Computed values

[LDA] TiAg (space group Pmma), +1.2% biaxial strain in the (010) plane: magnetic moment = 0.1 Bohr magnetons per atom
[PBEsol] F6NO2Pt (space group Cmmm): D(E) averaged from about 0.2 eV below to about 0.2 eV above EF = 0.704 states/eV per atom, degree of spin polarisation around EF = -67.97 %, largest atomic spin magnetic moment = 0.415 μ_B
[r2SCAN+SOC] N2W (space group P-6m2), (10-10) plane strained biaxially by +2.4%, remaining dimensions unchanged: energy difference ΔE with respect to the unstrained lattice = 34.08 meV/atom, average in-plane stress (tensile positive) = 22.14 GPa
[HISS] Ag2BaSe4Si (space group I-42m), (001)-plane biaxial strain: +0.5%: calculated band gap Eg = 1.7 eV [measured: unstrained Ag2BaSe4Si (tetragonal, I-42m): band gap = 1.83 eV]